Computed values

With GGA-PBE, we obtain for Cr5Te8 [P-3m1] a lattice constant a of 7.892 Å, a unit-cell edge length c of 6.174 Å, a density ρ of 6.387 g/cm3, a mean NN distance of 2.736 Å, a shortest Cr–X distance (X in the first shell) of 2.720 Å and a largest Cr–ligand distance in the first coordination shell of 3.087 Å.

Calculations on Ni2Zn3Si [Fd-3m] with GGA-PBE yield a lattice constant a of 10.72 Å. Experiment gives it a = 10.718 Å (eta (unfilled Ti2Ni type)).